Task: estimate the r²SCAN+rVV10 result for ordered CaI<sub>1.25</sub>Cl<sub>0.75</sub> (Cm).
Answer: atomic volume 36.1 Å³ per atom

Q: What does r2SCAN meta-GGA give for MgZrO3 (Imma)?
A: The theoretical lowest direct bandgap is 3.628 eV.

Task: estimate the BLYP result for Sr<sub>2</sub>BiBr (R-3m).
Answer: atomic volume 41.5 Å³ per atom

Task: estimate the LDA (VWN) result for WZ GaAs.
Answer: theoretical lowest direct bandgap 0.233 eV
As measured, GaAs (zincblende, F-43m) has a band gap of 1.43 eV.

Q: What does optB86b-vdW give for CmPd<sub>2</sub> (Fd-3m) (remark: not the ground state; doubtful: it includes the strain energy of another functional's geometry)?
A: The formation enthalpy is -0.78 eV/atom.

Q: What does DFT (PBEsol) give for ordered Mg<sub>0.5</sub>Zn<sub>0.5</sub>Te (R3m)?
A: The wavenumber of the lowest-lying optical phonon at the Brillouin zone centre (negative if imaginary) is 37.26 cm^-1.

Task: estimate the DFT (PBEsol) result for PtB (Cmcm).
Answer: N(E) within ~0.2 eV of E<sub>F</sub> 0.331 states/eV per atom and mean Fermi velocity ⟨v<sub>F</sub>⟩ 5.846 10⁵ m/s

Q: What does r²SCAN+SOC give for NbZrN (P4/nmm)?
A: The N(E) within ~0.2 eV of E<sub>F</sub> is 0.553 states/eV per atom.

Task: estimate the PET-OMat-S (machine-learned potential) result for LaCuGe2 (R-3m).
Answer: modulus of rigidity (Hill average) 26.77 GPa, Hill-averaged Young's modulus 72.15 GPa, C<sub>11</sub> 126.5 GPa, C<sub>12</sub> 62.35 GPa, C<sub>13</sub> 53.76 GPa and C<sub>33</sub> 118.9 GPa

Task: estimate the PET-OMat-S (machine-learned potential) result for TiPdCuIn (F-43m).
Answer: wavenumber of the lowest-lying optical phonon at the Brillouin zone centre (negative if imaginary) 108.5 cm^-1

Task: estimate the r2SCAN meta-GGA result for Ga<sub>4</sub>P<sub>2</sub>AsSb (P3m1).
Answer: atomic volume 22.9 Å³ per atom

Q: What does HSE06 hybrid DFT give for SrZnO<sub>2</sub> (P3<sub>1</sub>21)?
A: The bulk modulus B is 100 GPa.